Calculated properties

* gallium(III) nitride, vacancy on the Ga sublattice, charge -1, spin 1, about Cs symmetry, nucleus: Ga with 4 N at 1.92 to 1.95 Å, 1.92 Å from the atom with the most spin, mean of 4 alike: r2SCAN on HSE06 geometries (remark: the isotropic part lacks core polarization; in a test radical the isotropic part was over 25% off the all-electron value) isotropic hyperfine parameter a(⁶⁹Ga) -51.0 MHz, dipolar hyperfine coupling T(⁶⁹Ga) (A∥ = A_iso + 2T) 0.50 MHz